Simulation summary

orthorhombic ScAlSeS$_{2}$ [Cmc2$_{1}$] | HSE06 | magnetic moment 0.00 μB per atom
orthorhombic Cu$_{2}$Ni$_{2}$Te$_{5}$Se [Pmmn] | r2SCAN | calculated band gap 0.00 eV